Calculated properties

| compound | symmetry | theory | calculated band gap [eV] |
|---|---|---|---|
| Ni-Au-Ag compound NiAu₂Ag | Cm | r²SCAN | 0.0 |